Computed values

When the gas-phase electron-impact dissociative ionization e + LaCl₂(NiPr₂) → LaCl(NiPr₂)⁺ + Cl + 2e is calculated with PBE0-D3(BJ)//ωB97X-D3(BJ) (remark: not checked against measurements), the thermodynamic energy threshold E_thr at 0 K is 10.16 eV.
We ran r2SCAN ΔSCF on r2SCAN+rVV10 geometries on an S atom (bonded to 2 H, and to Hf of the surface; donating 2 H bonds to O) of intact adsorbed H2S on HfO₂(001) (monoclinic, hydroxylated, bridging OH at 7.6 nm⁻²) (coverage 0.95 per nm²) (remark: its lab check passed, but had no case like this) and found that its S 2p3/2 binding energy (referenced to the vacuum level of the adsorbate-free surface, calibrated to one measured line) is 168.82 eV.
We ran binary-encounter-Bethe (BEB) theory on G0W0 levels//ωB97X-D3(BJ) on gaseous As(OEt)2 (name: diethoxoarsenic) (remark: not checked against measurements) and found that its electron-impact TICS at 8 eV is 0.0190 Å², its electron-impact TICS at 10 eV is 0.286 Å², its electron-impact TICS at 12 eV is 0.850 Å², its electron-impact TICS at 15 eV is 2.61 Å², its electron-impact TICS at 20 eV is 6.66 Å² and its electron-impact TICS at 30 eV is 12.8 Å².
We ran LAK on r2SCAN geometries on an O atom (bonded to 1 In and 3 Ga; 2.91 Å from the defect) at interstitial H (charge -1; as a hydroxyl; nearest metals Ga at 2.3 Å, In at 2.6 Å, In at 2.7 Å, Ga at 2.7 Å and Ga at 2.7 Å) in a-InGaO (In:Ga = 1:1) (remark: such values missed their lab check; a learned potential made the glass; metals trap two of the electrons, and in HSE06 such forms are almost never as stable as charge +1; includes a lasting rearrangement of the glass) and found that its oxygen-17 quadrupolar coupling C_Q is 2.45 MHz.
When N on O's site (0.7 Å outside the electrode's outer plane; nearest its centre are N at 0.0 Å, N at 1.4 Å and Ti at 2.0 Å) in a stack of monoclinic ZrO2(010) between TiN(001) electrodes with 5.5 more O per nm² is calculated with PBEsol on r2SCAN geometries (remark: atoms' shifts narrowly missed their lab check; one small model of the interface; includes a wider rearrangement of the stack; atoms move off their sites), the initial-state O 1s core-level shift (CLS) in binding energy due to the defect for a single atom at 2.8 Å from its centre (2nd highest in value of 3 inequivalent sites there) is 0.05 eV, the initial-state O 1s core-electron binding energy shift (ΔCEBE) induced by the defect on one atom lying 2.8 Å from its centre, the highest in value of 3 classes at that radius is 0.19 eV, the defect-induced Ti 2p core-level binding-energy shift without final-state effects, for an individual atom 2.8 Å from the defect centre is -0.05 eV, the defect-induced N 1s core-level binding-energy shift without final-state effects, for an individual atom 2.8 Å from the defect centre is -0.27 eV, the defect-induced Ti 2p core-level binding-energy shift without final-state effects, for an individual atom 2.9 Å from the defect centre is -0.60 eV and the defect-induced Ti 2p core-level binding-energy shift without final-state effects, for an individual atom 3.0 Å from the defect centre is -0.07 eV.
When N-on-O substitutional defect near the amorphous HfO₂/amorphous In₂O₃ heterointerface (5.5 Å into the amorphous In2O3 from interface 1) is calculated with TASK (remark: one site in one model; the glass itself may hold the carrier; includes a wider rearrangement of the stack; a lower state of another sort isn't counted; an unsure charge correction; the same calculation in HSE06 missed its lab check), the defect level (+7/+5) above EV of a-In₂O₃ is 0.79 eV and the defect level (+5/+4) above EV of a-In₂O₃ is 1.99 eV.
When the Te-Zn pair (Te_Si–Zn_Si) in Si (charge +1, spin 1/2, about Cs symmetry, nucleus: Zn with 3 Si at 2.32 to 2.39 Å and 1 Te at 2.69 Å, part of the defect, 2.39 Å from the atom with the most spin) is calculated with DD-PBE0 on HSE06 geometries (remark: probably depends on the cell's size; the sign means little, as η is near 1), the quadrupole coupling constant of ⁶⁷Zn is -34.4 MHz.
We ran LAK on r2SCAN geometries on an O atom (bonded to 3 Ga and 1 Zn; 2.70 Å from the defect) at an O vacancy with one H 3.6 Å away (charge -1; as H on metal; the missing O was bonded to 1 Ga and 3 Zn; the metals nearest to the vacant site are Zn at 1.2 Å, Ga at 1.6 Å, Zn at 2.4 Å, Ga at 3.0 Å and Ga at 3.5 Å) in amorphous In-Ga-Zn-O (In:Ga:Zn = 1:3:2) (remark: such values missed their lab check; a learned potential made the glass; metals trap two of the electrons, and in HSE06 such forms are almost never as stable as charge +1) and found that its oxygen-17 quadrupolar coupling C_Q is 2.80 MHz.
We ran r2SCAN with a full core hole on an O atom (neighbours Ga at 1.81 Å (which has 4 O), Ga at 1.82 Å (4 O), In at 2.13 Å (6 O)) in amorphous In-Ga oxide (In:Ga = 1:5) (defect-free, quenched sample 4, 1 eV broadening, energy scale calibrated to ZnO's measured peak) (remark: not checked against measurements; a learned potential made the glass) and found that its O K-edge absorption intensity at the top of peak 1 of 3 (as a cross section) is 0.99 Mb, its O K-edge absorption cross section at the 2nd of 3 peaks is 1.01 Mb and its absolute height of the 3rd of 3 oxygen K-edge absorption peaks is 0.36 Mb.
We ran PBEsol on HSE06 geometries on the C-Mg pair (C_Si–Mg_Si) in 4H-CSi in P6₃mc (4H polytype, charge -1, spin 1/2, on the quasi-cubic site of Si and the quasi-cubic site of Si, about C1 symmetry, nucleus: Si with 4 C at 1.86 to 1.93 Å, 1.93 Å from the atom with the most spin, mean of 2 alike) (remark: the isotropic part lacks core polarization) and found that its A_iso(²⁹Si) is 19.1 MHz and its anisotropic ²⁹Si hyperfine constant b (A∥ = a + 2b) is 0.26 MHz.
When V_W near the a-HfO₂/1L-WS₂ interface (3.1 Å into the monolayer WS2 from interface 2, at a site bonded to 6 S) is calculated with r2SCAN+rVV10 (remark: one site in one model; a metastable level in HSE06; the carrier is trapped on other atoms nearby; not converged with the cell's size; the same calculation in HSE06 missed its lab check), the Et − EV (+1/0, ML WS₂) is 0.16 eV.
We ran HSE06 on r2SCAN geometries on an H atom (neighbours In at 1.75 Å (which has 4 O); nearest O at 2.40 and 2.60 Å) at interstitial H (charge -1; as H on metal; nearest metals In at 1.8 Å, Ga at 2.5 Å, Zn at 2.7 Å, In at 3.0 Å and Ga at 3.1 Å) in amorphous In-Ga-Zn-O (In:Ga:Zn = 3:2:1) (remark: such values missed their lab check, which had only other elements; a learned potential made the glass; usually not the lowest form at this charge) and found that its NQCC C_Q for ²H is 0.054 MHz and its quadrupole asymmetry parameter η is 0.10.
We ran r2SCAN+rVV10//rev-vdW-DF2 on adsorbed SiH₂I₂ on the mixed Ru/Si-terminated (110) surface of CsCl-type RuSi with a precoverage of 7.2 Cl atoms per nm² (0.97 nm² cell) (remark: the same calculation in rev-vdW-DF2 missed its lab check on clean surfaces; the layer rearranges into a higher form than its reference, and a lower one may exist; an adsorbed state may be short-lived) and found that its Ead (negative = bound) is -0.83 eV.
We ran transition-state theory with Eckart tunneling on ωB97M-V//ωB97X-D3(BJ) on the gas-phase reaction Ru(C2H5)Cp(CO)2 + Si(CH3)(OSiH3)3 → Ru(CH3)Cp(CO)2 + Si(OSiH3)3(CH2CH3) (second reactant: a molecular model of a methyl; surface modeled: a low-k organosilicate) (remark: not checked against measurements; part of the path wasn't followed, so the barrier may be higher; another path may be far faster) and found that its log10 k at 100 °C (high-pressure limit, k in cm³ molecule⁻¹ s⁻¹) is -57.4, its log10 k at 200 °C (high-pressure limit, k in cm³ molecule⁻¹ s⁻¹) is -48.9, its log10 k at 300 °C (high-pressure limit, k in cm³ molecule⁻¹ s⁻¹) is -43.4 and its log10 k at 400 °C (high-pressure limit, k in cm³ molecule⁻¹ s⁻¹) is -39.5.
When an O atom (neighbours Zn at 1.93 Å (which has 4 O), In at 2.03 Å (4 O), Zn at 2.05 Å (5 O), Zn at 2.08 Å (4 O); 2.42 Å from the defect) at an O vacancy (charge +2; the missing O was bonded to 2 In and 2 Zn; nearest metals In at 2.4 Å, In at 2.7 Å, Zn at 2.7 Å, Zn at 2.7 Å and Zn at 2.7 Å) in a-InZnO (In:Zn = 1:1) (1 eV broadening, energy scale calibrated to ZnO's measured peak) is calculated with LAK with a full core hole on r2SCAN geometries (remark: such values missed their lab check; a learned potential made the glass), the photon energy at which the O K-edge absorption cross section first reaches 0.25 Mb is 531.02 eV, the normalized first moment of the O K-edge XAS spectrum over 528–548 eV is 538.45 eV, the position of the 1st of 2 absorption peaks at the O K edge is 536.0 eV and the E_peak (O K-edge XAS, 2nd of 2 peaks) is 541.0 eV.
We ran ωB97X-D3(BJ) on the first-order saddle point on the gas-phase ligand-exchange pathway from PtF₆ + SiCl₄ to PtClF₅ + SiCl₃F (triplet path, step 2 of 2) and found that its imaginary frequency magnitude is 108 cm^-1, its Hirshfeld fragment charge (first reactant) is -0.24 e and its net unpaired spin population on the atoms from the first reactant is 1.06.
We ran r²SCAN on the (0001) facet of hexagonal AlNTi₂ in P6₃/mmc (MAX-phase structure, 27.2 Å slab, relaxed in the 1×1 cell, cut between atomic planes 2.24 Å apart, with Ti outermost on one side and Al on the other, on the side cut with Ti outermost, for the outermost Ti atom) (remark: r2SCAN probably overstates the clean faces' magnetism) and found that its outward relaxation relative to the bulk-terminated position is -0.03 Å, its displacement parallel to the surface from the ideal bulk site is 0.00 Å, its Bader charge is 1.02 e, its shortest Ti-N interatomic distance is 2.066 Å and its on-site magnetic moment m is 0.43 μB.
When rutile-structured TiO₂ with Sb-for-Ti substitutions and Ti vacancies (4 and 1, respectively, per 16 f.u.) (lowest arrangement found, stress-free, space group C2/m, the ideal rutile cell's axes a ≤ b, single domain at 0 K and fixed strain) is calculated with LDA (remark: the same calculation in r2SCAN+rVV10 missed its lab check; the rutile cell can't hold a distortion that may lower it; functionals disagree over twofold along one direction; undoped rutile TiO2 comes out much too soft), the minimum principal static relative permittivity is 53.5, the intermediate principal value of the static permittivity tensor is 59.2 and the largest eigenvalue of the static dielectric tensor is 110.
When inward F diffusion at the C54 TiSi₂(131) surface with Si/Ti termination (axes a < b < c, the most weakly bound atom of an adsorbed layer of 5.4 F atoms/nm² (4 per cell), with the others left on the surface, from its most stable site on the surface to that up to 2.15 Å deep) is calculated with RPBE on rescaled rev-vdW-DF2 geometries (remark: not checked against measurements; the saddle leads to a state with a displaced host atom), the Ea (overall, without ZPE) is 2.64 eV.
We ran HSE06 + a hydrogenic model with r2SCAN's band mass on Pb on In's site in wurtzite InN in P63mc (remark: an unsure finite-size correction; spin-orbit coupling matters here, and is left out; this method missed its lab check) and found that its trap level Et − Ev (0/+) is 0.68 eV and its trap depth Ec − Et (0/+) is 0.00 eV.
When the Cu-vacancy pair (Cu_Zn–V_Zn) in sphalerite (SZn) (in the lowest form on its migration path) is calculated with PBEsol (remark: the pair may not be bound; not checked against measurements), the relaxation volume ΔV_rel of the -3 charge state, Fermi energy at the valence band edge is -13.8 Å³ and the relaxation volume at charge -3, Fermi level at the bottom of the conduction band is -40.0 Å³.
When a vacuum-separated ZrO₂ (001) slab containing 12 cation planes and constructed from the non-centrosymmetric orthorhombic structure (space group Pca2_1) (polar axis c, 1×2 cell, with 1 × (O²⁻ added on the positive face and O²⁻ taken off on the negative face) per 53 Å² cell) is calculated with r2SCAN on r2SCAN+rVV10 geometries (remark: not checked against measurements), the vacuum level (VL) offset of the +P face with respect to the −P face is -0.17 eV.
When a Ga atom (neighbours O at 1.86, 1.93, 2.01 and 2.02 Å; H at 1.64 Å; nearest metal Zn at 3.11 Å; 1.64 Å from the defect) at interstitial H (charge -1; as H on metal; nearest metals Ga at 1.6 Å, In at 2.2 Å, Zn at 2.6 Å, Zn at 2.7 Å and Ga at 3.6 Å) in amorphous In-Ga-Zn-O (In:Ga:Zn = 1:1:2) is calculated with LAK on r2SCAN geometries (remark: such values missed their lab check; a learned potential made the glass; usually not the lowest form at this charge; includes a lasting rearrangement of the glass), the ⁷¹Ga quadrupolar coupling constant C_Q is -16.7 MHz and the quadrupole asymmetry parameter η is 0.44.
We ran r2SCAN ΔSCF on an O atom (bonded to 2 W at 2.05 to 2.18 Å and 2 Hf at 2.14 to 2.21 Å; 3.9 Å from the defect's centre; 1.6 Å into the orthorhombic Hf0.5Zr0.5O2 from the electrode's outer plane that the polarization points towards) at F on O's site (2.1 Å into the orthorhombic Hf0.5Zr0.5O2 from the electrode's outer plane that the polarization points towards) in a stack of metal–insulator–metal stack of o-Hf₀.₅Zr₀.₅O₂ with W(001) as both electrodes (remark: atoms' shifts narrowly missed their lab check; one small model of the interface) and found that its EB(O 1s, with defect) − EB(O 1s, same atom without defect) is 0.09 eV.
We ran r2SCAN+rVV10 on a Sn atom (in C8H26N4Sn; bonded to 4 N, and to Ge of the surface) of reacted Sn(NMe2)4 (turned into C8H26N4Sn (with H2 from the slab, on Ge)) on Si₀.₅Ge₀.₅(100) with Si–OH and Ge–H on every dimer, alternating sides along the dimer row (coverage 0.82 per nm²) (remark: one random arrangement of the alloy; other products may be lower) and found that its length of the shortest tin–nitrogen bond is 2.05 Å, its largest bond length d(Sn–N) is 2.44 Å, its adsorbate–surface Sn–Ge bond length is 2.72 Å and its height h above the top non-H atom of the adsorbate-free slab is 1.2 Å.
When an In atom (bonded to 4 O at 2.04 to 2.10 Å) in amorphous In-Ga-Zn-O (In:Ga:Zn = 2:1:2) (defect-free, quenched sample 5) is calculated with r2SCAN with semicore states (remark: such values missed their lab check, which had only other elements; a learned potential made the glass; the sign means little, as η is near 1), the nuclear quadrupole interaction constant C_Q(¹¹⁵In) is -186 MHz.
We ran r2SCAN + transition-state theory on V_O in amorphous In-Hf-Zn-O (In:Hf:Zn = 3:1:2 at. ratio) (mean over sites) (remark: a learned potential made the glass; not checked against measurements; leaves out hops that are too fast for the theory, which lowers the mean) and found that its log10 k_hop(250 °C) in s⁻¹, minimum-Em vacancy jump, vacancy charge +2 is 7.5 and its log10 k_hop(400 °C) in s⁻¹, minimum-Em vacancy jump, vacancy charge +2 is 8.7.
When the C-O pair (C_N–O_N) in hexagonal BN (at the measured lattice, charge +1, spin 1/2, about Cs symmetry, nucleus: C with 3 B at 1.49 to 1.52 Å, part of the defect and with the most spin) is calculated with HSE06, the carbon-13 contact hyperfine coupling is 29.4 MHz, the dipolar ¹³C hyperfine coupling constant T (A∥ = a_iso + 2T) is 54.0 MHz, the N↑ − N↓ in the atom's Voronoi cell is 0.598 electrons, the Ns↑ − Ns↓ in the atom's PAW sphere is 0.014 electrons and the integrated p spin density inside the atomic PAW sphere is 0.299 electrons.
When a self-supporting film (orientation (110), thickness 0.47 nm) of cubic CTa in Fm-3m (3 atomic layers, 300 K, current along [1-10]) is calculated with PBEsol on rescaled r2SCAN geometries (remark: not checked against measurements), the width-normalised Sharvin conductance GSh/W is 6.23 G₀/nm, the Sharvin conductance per unit cross section GSh/A is 1.02 ×10¹⁵ S/m², the specific ballistic conductance (G/A) divided by its bulk value is 0.946, the electrical conductivity normalized to the bulk value for the same constant relaxation time is 0.575 and the majority-spin ballistic conductance fraction G_maj/(G_maj + G_min) is 52 %.
When an ordered monolayer of the sulfonic acid C18H38O3S (R-SO3H → RSO3* + H*, R = octadecyl, H* on a surface anion) on bare tetragonal SrTiO3(001), SrO-ended (3.3 molecules per nm², 1 per cell) is calculated with optB88-vdW on rev-vdW-DF2 geometries (remark: this kind of calculation missed its lab check; such changes were mostly too negative), the vacuum level shift ΔE_vac on coating, excluding band bending is 1.20 eV.
We ran rev-vdW-DF2 on the bimolecular surface step between Mo(acac)* and O* on Mo(111) that yields Mo* + CH₃C(O)₂CHC(CH₃)O* (acac: acetylacetonate) (remark: the saddle is only one stage's, and another may be higher; DFT didn't follow the whole path) and found that its Mo-O separation at the saddle point for the dissociating bond is 2.97 Å, its r(C···O) of the newly forming bond in the transition structure is 1.45 Å, its ν‡ (magnitude of the imaginary frequency, fixed slab) is 107 cm^-1, its net Bader charge of the adsorbate at the transition state is -1.91 e and its ZPVE correction to the forward barrier height is 0.04 eV.
We ran LAK on r2SCAN geometries on 4H-SiC (P63mc) with Bi on 0.781% of the Si sites (3.8×10²⁰ cm⁻³) (periodic array of neutral dopants, site beside 4 C (quasi-cubic), at the undoped r2SCAN lattice, site symmetry 3m, no spin-orbit coupling) (remark: not checked against measurements; another form is close in energy, and other methods may prefer it) and found that its atom-projected weight of Bi at the conduction band edge EC is 1.8 % and its spin splitting at the bottom of the conduction band (E_minority − E_majority) is 0.004 eV.